Simulation summary

compound & space group & system & theory & remark & defect formation energy [eV] \\
\hline
tetragonal ScSi2TaO8 & I-4 & V_O^{×} defect (site 2 of 2), 24-atom cell, from the pure elements & DFT (PBEsol) & - & 5.44 \\
monoclinic MgV2O2F6 & C2 & O_i^{×} defect, 33-atom cell, from the pure elements & hybrid DFT (HSE06) & doubtful: it includes the strain energy of another functional's geometry & 1.70 \\
tetragonal MgPt6Sn & P4/mmm & V_Pt^{×} defect (next to 4 Mg and 8 Pt), 32-atom cell, from the pure elements & DFT (PBEsol) & - & 2.24 \\
monoclinic ordered Sn0.5Ge0.5Se2 & Pc & V_Se^{×} defect (site 3 of 4), 36-atom cell, from the pure elements & hybrid DFT (HSE06) & - & 1.30 \\
orthorhombic ordered GaP0.25As0.5Sb0.25 & Amm2 & V_Ga^{×} defect (next to 2 As, 1 P and 1 Sb), 32-atom cell, from the pure elements & DFT (r2SCAN) & - & 2.77 \\
Rh5Sn7 & I4mm & neutral Sn-on-Rh antisite (10-fold site), 36-atom cell, Sn-rich & DFT (PBEsol) & - & 0.70 \\
rhombohedral Cs2K2HgAs2 & R-3m & V_As^{×} defect, 28-atom cell, from the pure elements & DFT-LDA & doubtful: it includes the strain energy of another functional's geometry & 1.95 \\
tetragonal Mg3YPd4 & P4/mmm & V_Y^{×} defect, 32-atom cell, from the pure elements & MACE-MPA-0 (machine-learned potential) & - & 2.72 \\
tetragonal LaCoIn5 & P4/mmm & La_In^{×} defect (12-fold site), 28-atom cell, from the pure elements & DFT (r2SCAN) & - & 1.06 \\
orthorhombic Ti2PtAl3 & Cmmm & V_Al^{×} defect (next to 4 Al, 4 Pt and 4 Ti), 36-atom cell, from the pure elements & DFT (r2SCAN) & - & 2.08 \\
orthorhombic WMoRuIr & Pmmm & Ru_Mo^{×} defect, 32-atom cell, from the pure elements & MACE-MPA-0 (machine-learned potential) & - & -0.05 \\
Mo3S3Br & R-3 & neutral Br vacancy, 28-atom cell, from the pure elements & hybrid DFT (HSE06) & doubtful: it includes the strain energy of another functional's geometry & 2.85 \\